- CaZn13 (space group Fm-3c): r2SCAN average Bader volume per Ca atom 15.4 Å³, average Bader volume per Zn atom 15.5 Å³
- EuBiO2(NO3) (space group No. 8): r2SCAN europium site moment 6.49 μ_B
- ScRhSb2 (space group P-3m1): r2SCAN average net Bader charge per Sc atom 1.55 e, average net Bader charge per Rh atom -0.71 e, average net Bader charge per Sb atom -0.42 e
- La6Pt5Cu (space group No. 2): r2SCAN principal component of the electric field gradient at the copper site 3.93 ×10²¹ V/m², asymmetry parameter of the electric field gradient at Cu 0.57, Cu NQCC (absolute value) 20.9 MHz, highest-frequency Cu NQR line 11.0 MHz
- Sr6CuRu2O12 (space group C2/m), 99Ru Mössbauer spectrum: r2SCAN Ru isomer shift δ (vs. Ru metal) 0.06 mm/s, quadrupole coupling eQV_zz at the Ru site 0.08 mm/s, principal component of the electric field gradient at the ruthenium site 1.02 ×10²¹ V/m², asymmetry parameter of the electric field gradient at Ru 0.65
- LaCo2C2 (space group No. 139): r2SCAN average net Bader charge per La atom 1.51 e, average net Bader charge per Co atom 0.44 e, average net Bader charge per C atom -1.19 e
- MnPt5Ge (space group No. 123): r2SCAN interband imaginary permittivity ε″ at 0.5 eV 45, interband imaginary permittivity ε″ at 0.75 eV 29, interband imaginary permittivity ε″ at 1 eV 28, interband imaginary permittivity ε″ at 1.25 eV 25, interband imaginary permittivity ε″ at 1.5 eV 27, interband imaginary permittivity ε″ at 2 eV 32
- MoRuGe (space group No. 187): r2SCAN ΔEf -0.13 eV/atom